With DFT (r2SCAN), we obtain for BaAlInPo4 (P4222) a directionally averaged hole effective mass (harmonic mean) of 0.238 m_e, a median optical transition energy of 3.958 eV and an energy relative to the I222 ordering of 2.697 meV/atom.